Compound & Space group & Case & Functional & Result \\
\hline
W2OsRh3 & Pmn2_1, no. 31 & - & r2SCAN meta-GGA & magnetic moment 0.00 μB/atom \\
TlNi15CrSi7O32 & Cm, no. 8 & - & r2SCAN+U & formation energy -1.97 eV/atom \\
AlCr3O6 & R-3 & - & r2SCAN meta-GGA & shear modulus 118 GPa; Young's modulus 301 GPa \\
MgZnSi2N4 & Pc, no. 7 & (010) surface plane & r2SCAN meta-GGA & ionization potential 4.98 eV \\